Sr4In2Ga (space group R-3m), (10-11) surface, 4.8 Å film | HSEsol | density of electronic states g(E) within roughly 0.2 eV on either side of the Fermi level 1.291 states/eV per atom